| Formula | Space group | Case | Functional | Remark | Result | measured |
|---|---|---|---|---|---|---|
| TaRhNiCu | I-4m2, #119 | (100) surface, d_slab = 5.7 Å | SevenNet-l3i5 (machine-learned potential) | - | surface energy 1.82 J/m2 | - |
| BaPdO3 | P63mc | (10-10) surface, 9.8 Å film | r²SCAN+D3(BJ) | - | ionization energy 3.97 eV | - |
| GaAl2AsSb2 | I-4m2, #119 | - | PET-OMAD-S+D3(BJ) (machine-learned potential) | - | bulk modulus 60 GPa | - |
| Y2Pt | Pnma | - | r²SCAN+SOC | - | density of states within about 0.4 eV of the Fermi level 0.886 states/eV per atom | - |
| MgY2CrB | P4/mmm, #123 | - | MACE-MPA-0 (machine-learned potential) | - | volume 21.5 Å³/atom | - |
| Ti3Sn | Pm-3m | Mo substituting for Sn, 1 in 8 | HISS | - | density of states within about 0.4 eV of the Fermi level 0.756 states/eV per atom | - |
| PdNiCuSn | I-4m2, #119 | Bi dopant on a Sn site, 1 in every 8 substituted | r2SCAN | - | lattice constant a 3.950 Å; lattice constant c 7.360 Å; mean distance from the doped site to its 12 nearest neighbours 2.778 Å; change in volume per atom 1.173 % | - |
| Hf6NbC7 | R-3m | neutral Hf vacancy (site 3 of 3), 42-atom cell | r²SCAN+rVV10 | - | density of states within about 0.4 eV of the Fermi level 0.310 states/eV per atom | - |
| Sc2InN | P6_3/mmc, #194 | (10-10) surface, d_slab = 14.0 Å | PET-MAD-S 1.6 (machine-learned potential) | - | surface energy 1.73 J/m2 | - |
| Ca2HgSn | Fm-3m, #225 | (110) surface, d_slab = 16.0 Å | TASK | - | electron affinity 2.35 eV | - |
| Y3Rh2Au3 | P-62m, #189 | (10-10) surface, d_slab = 12.3 Å | HSE06 | - | density of states within about 0.2 eV of the Fermi level 0.363 states/eV per atom | - |
| V8W | I4/mmm, #139 | - | r2SCAN | - | density of states within about 0.2 eV of the Fermi level 1.478 states/eV per atom | - |
| Sc6NbO12 | R-3, #148 | neutral O self-interstitial, pure-element reservoirs, 38-atom supercell | HSE06 | doubtful: it includes the strain energy of another functional's geometry | defect formation energy 0.43 eV | - |
| cubic BaSnO3 | Pm-3m | S substituting for O, 4.17% S | HSE06 | - | mean distance from the doped site to its 2 nearest neighbours 2.311 Å; change in volume per atom 3.261 % | - |
| BeZn8Te9 | R3m | far pair | PBEsol | - | interaction energy of the pair (negative for attraction) -0.049 eV | - |
| ordered Sr0.5Ca0.5Se2 | P4/nbm, #125 | - | r2SCAN | - | bulk modulus 48 GPa | - |
| Zr2TiAl3 | P6_3/mmc, #194 | neutral Zr-on-Al antisite defect, 36-atom simulation cell | PBEsol | doubtful: the average over energy may be far from the value at the Fermi level itself, and can even change the other way | density of states within about 0.4 eV of the Fermi level 0.943 states/eV per atom | - |
| Ti3Ta2Al2C3 | R3m, #160 | Hg dopant on an Al site (next to 6 Al, 3 Ta and 3 Ti), 1 in every 8 substituted | vdW-DF2 | doubtful: it includes the strain energy of another functional's geometry | substitution energy 1.66 eV | - |
| Cs2Au2I5Br | Fmm2 | - | SCAN | doubtful: it includes the strain energy of another functional's geometry | energy of mixing from CsAuBr3 and CsAuI3 in the I4/mmm structure 0.751 meV/atom | - |
| aluminum oxide | Pbcn, #60 | As dopant on an Al site, 1 in every 16 substituted | HSE06 | - | theoretical widest gap near the Fermi level 5.375 eV; theoretical gap between filled and empty levels 5.375 eV | undoped Al2O3 (phase not stated): band gap = 8.8 eV |
| FeAl | Pm-3m | Mo substituting for Fe, 1 in 16 | PBEsol+DMFT | - | largest lasting moment of a d shell in the paramagnet 0.732 μB; largest instantaneous moment of a d shell 1.818 μB | - |
| InHS | P-1, #2 | Sb dopant on a S site, 1 in every 8 substituted | rVV10 | doubtful: the moment doesn't fit the electron count, so bands are partly filled on this k-mesh | net spin moment of the cell 0.669 μB; largest spin moment on one atom 0.086 μB | - |
| Cd3Zn3S4Te2 | P3m1, #156 | Sb dopant on a Te site (site 2 of 2), 1 in every 8 substituted | optB88-vdW | doubtful: it includes the strain energy of another functional's geometry | substitution energy 1.30 eV | - |
| MgAu8Al2 | P-1, #2 | Ga dopant on an Al site, 1 in every 6 substituted | r²SCAN+SOC | doubtful: it includes the strain energy of another functional's geometry | substitution energy 0.71 eV | - |